Simulation summary

one In atom on free-standing monolayer 1H-MoS2 with a 21.8° tilt boundary of pentagons and heptagons, with S-S bonds, where it lands
functional: r2SCAN+rVV10
remark: the spin state depends on the k-mesh
local magnetic moment on the In atom from Hirshfeld partitioning: 0.01 μB
total spin moment M_tot: 3 μB